Calculated properties

CuCo3(1 1 1) surface (Pm-3m, no. 221), 4.1 Å thick; GGA-PBE; total magnetic moment per atom: 1.3 Bohr magnetons per atom
VTaTi2O8 (P1, no. 1); LDA+U; total magnetic moment per atom: 0.2 Bohr magnetons per atom
TaTiO4 (P2_1/c, no. 14); r²SCAN; total magnetic moment per atom: 0.2 Bohr magnetons per atom
BaMoAsPO8 (Cm); GGA-PBEsol; total magnetic moment per atom: 0.2 Bohr magnetons per atom
NiPdPtCo(1 1 0) surface (P4mm, no. 99), 7.5 Å thick; GGA-PBEsol; total magnetic moment per atom: 0.8 Bohr magnetons per atom
CrNb4N5(0 0 1) surface (I4/mmm, no. 139), 11.0 Å thick; vdW-DF-cx (remark: not the ground state); total magnetic moment per atom: 0.3 Bohr magnetons per atom
Ru, (0001) film, about 13 Å thick, with Fe for the outermost Ru; LDA (VWN); total magnetic moment per atom: 0.8 Bohr magnetons per atom
CoTi (Pm-3m); GGA-PBE (remark: doubtful: the run may have ended in a false, metastable or unconverged electronic or spin state); total magnetic moment per atom: 0.0 Bohr magnetons per atom